Calculated properties

Calculations on Cl on O's site in amorphous InGaZnO4 (cooled at 3 K/ps) (at an O site originally bonded to Zn at 1.98 Å, In at 2.15 Å, In at 2.17 Å, In at 2.19 Å) with HSE06 (relaxed in HSE06) (remark: a learned potential made the glass; not checked against measurements; one site in one model) yield a Fermi level, counted upwards from the conduction band minimum, at which the ion takes two electrons and parts into a neutral O vacancy and a distant ion (charge +1) of 0.50 eV.
Calculations on the Cl dopant at the O site of amorphous Ga-Zn-O with cation ratio Ga:Zn = 1:5 (O site, originally CN = 4 with r(O–Zn) = 1.96, 2.00, 2.02, 2.03 Å) with DFT-HSE06 (remark: a learned potential made the glass; not checked against measurements; one site in one model) yield a Fermi level, counted upwards from the conduction band minimum, at which the ion takes two electrons and parts into a neutral O vacancy and a distant ion (charge +1) of 0.44 eV.
With HSE06 (relaxed in HSE06), we obtain for the O-site F dopant in a-Ga₂O₃ (Ga–O bond distances of 1.83, 1.93 and 1.95 Å at this oxygen site before the defect is introduced) (remark: a learned potential made the glass; not checked against measurements; one site in one model) a Fermi level, counted upwards from the conduction band minimum, at which the ion takes two electrons and parts into a neutral O vacancy and a distant ion (charge +1) of 0.26 eV.
With DD-PBE0, we obtain for F on O's site in amorphous In-Ga-Zn oxide (In:Ga:Zn = 2:1:3) (at an O site originally bonded to Zn at 1.98 Å, Zn at 2.02 Å, In at 2.07 Å, In at 2.23 Å) (remark: a learned potential made the glass; not checked against measurements; one site in one model) a Fermi level, counted upwards from the conduction band minimum, at which the ion takes two electrons and parts into a neutral O vacancy and a distant ion (charge +1) of 0.00 eV.
With HISS, we obtain for the Cl dopant at the O site of amorphous In-Zn-O with cation ratio In:Zn = 1:3 (O site, d(O–Zn) = 1.98, 2.03, 2.04 Å and d(O–In) = 2.06 Å in the defect-free cell) (remark: a learned potential made the glass; not checked against measurements; one site in one model) a Fermi level, counted upwards from the conduction band minimum, at which the ion takes two electrons and parts into a neutral O vacancy and a distant ion (charge +1) of 0.23 eV.
With DFT-HSE06, we obtain for the Cl dopant at the O site of amorphous In-Zn-O with cation ratio In:Zn = 5:1 (O site originally coordinated by Zn (1.93 Å) and two In (2.10 and 2.14 Å)) (remark: a learned potential made the glass; not checked against measurements; one site in one model; a lower form exists) a Fermi level, counted upwards from the conduction band minimum, at which the ion takes two electrons and parts into a neutral O vacancy and a distant ion (charge +1) of 0.88 eV.
Calculations on fluorine substituting for oxygen in amorphous indium gallium zinc oxide (In:Ga:Zn = 5:1:6) (O site with Ga–O = 1.90 Å, Zn–O = 1.97, 2.12 Å and In–O = 2.11 Å before defect formation) with DFT-HSE06 (remark: a learned potential made the glass; not checked against measurements; one site in one model) yield a Fermi level, counted upwards from the conduction band minimum, at which the ion takes two electrons and parts into a neutral O vacancy and a distant ion (charge +1) of 0.82 eV.
With DD-PBE0, we obtain for fluorine substituting for oxygen in amorphous indium gallium zinc oxide (In:Ga:Zn = 3:2:1) (host O site with Ga/Zn/In/In neighbours originally at 1.89/1.94/2.18/2.49 Å) (remark: a learned potential made the glass; not checked against measurements; one site in one model) a Fermi level, counted upwards from the conduction band minimum, at which the ion takes two electrons and parts into a neutral O vacancy and a distant ion (charge +1) of 0.48 eV.
With HISS, we obtain for F on O's site in amorphous Ga-Zn oxide (Ga:Zn = 1:1) (at an O site originally bonded to Ga at 1.83 Å, Ga at 1.88 Å, Zn at 1.99 Å) (remark: a learned potential made the glass; not checked against measurements; one site in one model) a Fermi level, counted upwards from the conduction band minimum, at which the ion takes two electrons and parts into a neutral O vacancy and a distant ion (charge +1) of -0.03 eV.
Calculations on the O-site Cl dopant in a-In₂O₃ (O site, originally CN = 4 with r(O–In) = 2.12, 2.15, 2.17, 2.47 Å) with HISS (remark: a learned potential made the glass; not checked against measurements; one site in one model) yield a Fermi level, counted upwards from the conduction band minimum, at which the ion takes two electrons and parts into a neutral O vacancy and a distant ion (charge +1) of 0.25 eV.
With DFT-r2SCAN, we obtain for F on O's site in amorphous In-Zn oxide (In:Zn = 1:2) (at an O site originally bonded to Zn at 2.02 Å, Zn at 2.04 Å, In at 2.09 Å, In at 2.16 Å) (remark: a learned potential made the glass; not checked against measurements; one site in one model) a Fermi level, counted upwards from the conduction band minimum, at which the ion takes two electrons and parts into a neutral O vacancy and a distant ion (charge +1) of 0.90 eV.
With HISS, we obtain for the Cl dopant at the O site of amorphous Ga-Zn-O with cation ratio Ga:Zn = 1:2 (O site, originally CN = 4 with r(O–Zn) = 1.90, 1.92, 1.95, 2.04 Å) (remark: a learned potential made the glass; not checked against measurements; one site in one model; may include the glass's own relaxation; includes a lasting rearrangement of the glass) a Fermi level, counted upwards from the conduction band minimum, at which the ion takes two electrons and parts into a neutral O vacancy and a distant ion (charge +1) of -0.66 eV.
With DD-PBE0, we obtain for fluorine substituting for oxygen in amorphous indium gallium zinc oxide (In:Ga:Zn = 1:3:6) (O site originally coordinated by Ga (1.82 Å) and two Zn (1.87 and 1.94 Å)) (remark: a learned potential made the glass; not checked against measurements; one site in one model) a Fermi level, counted upwards from the conduction band minimum, at which the ion takes two electrons and parts into a neutral O vacancy and a distant ion (charge +1) of -0.54 eV.
With HISS, we obtain for chlorine substituting for oxygen in amorphous indium gallium zinc oxide (In:Ga:Zn = 1:1:2) (on the O site with neighbors Zn (1.93 Å), Zn (2.01 Å), In (2.08 Å) and Zn (2.11 Å) in the pristine host) (remark: a learned potential made the glass; not checked against measurements; one site in one model; includes a lasting rearrangement of the glass) a Fermi level, counted upwards from the conduction band minimum, at which the ion takes two electrons and parts into a neutral O vacancy and a distant ion (charge +1) of 0.07 eV.
With DD-PBE0, we obtain for fluorine substituting for oxygen in amorphous indium gallium zinc oxide (In:Ga:Zn = 2:3:1) (on a threefold-coordinated O site with Ga (1.86, 1.87 Å) and In (2.30 Å) neighbors in the pristine host) (remark: a learned potential made the glass; not checked against measurements; one site in one model; includes a lasting rearrangement of the glass) a Fermi level, counted upwards from the conduction band minimum, at which the ion takes two electrons and parts into a neutral O vacancy and a distant ion (charge +1) of 0.21 eV.
With DFT-r2SCAN, we obtain for F on O's site in amorphous Ga-Zn oxide (Ga:Zn = 5:1) (at an O site originally bonded to Ga at 1.81 Å, Ga at 1.92 Å, Zn at 2.02 Å) (remark: a learned potential made the glass; not checked against measurements; one site in one model) a Fermi level, counted upwards from the conduction band minimum, at which the ion takes two electrons and parts into a neutral O vacancy and a distant ion (charge +1) of 0.36 eV.
With DFT-r2SCAN, we obtain for the F dopant at the O site of amorphous In-Ga-O with cation ratio In:Ga = 2:1 (O site originally coordinated by Ga (1.83 Å) and two In (2.03 and 2.11 Å)) (remark: a learned potential made the glass; not checked against measurements; one site in one model) a Fermi level, counted upwards from the conduction band minimum, at which the ion takes two electrons and parts into a neutral O vacancy and a distant ion (charge +1) of 0.99 eV.
With DFT-r2SCAN, we obtain for fluorine substituting for oxygen in amorphous indium gallium zinc oxide (In:Ga:Zn = 1:3:2) (on a threefold-coordinated O site with Ga (1.82, 1.88 Å) and Zn (1.94 Å) neighbors in the pristine host) (remark: a learned potential made the glass; not checked against measurements; one site in one model) a Fermi level, counted upwards from the conduction band minimum, at which the ion takes two electrons and parts into a neutral O vacancy and a distant ion (charge +1) of 0.37 eV.
Calculations on Cl on O's site in amorphous Ga-Zn oxide (Ga:Zn = 2:1) (at an O site originally bonded to Ga at 1.84 Å, Ga at 1.88 Å, Zn at 1.96 Å) with HISS (remark: a learned potential made the glass; not checked against measurements; one site in one model) yield a Fermi level, counted upwards from the conduction band minimum, at which the ion takes two electrons and parts into a neutral O vacancy and a distant ion (charge +1) of -0.37 eV.
With DFT-r2SCAN, we obtain for the Cl dopant at the O site of amorphous In-Zn-O with cation ratio In:Zn = 1:5 (O site, originally CN = 4 with r(O–Zn) = 1.96, 1.99, 2.01, 2.09 Å) (remark: a learned potential made the glass; not checked against measurements; one site in one model) a Fermi level, counted upwards from the conduction band minimum, at which the ion takes two electrons and parts into a neutral O vacancy and a distant ion (charge +1) of 1.13 eV.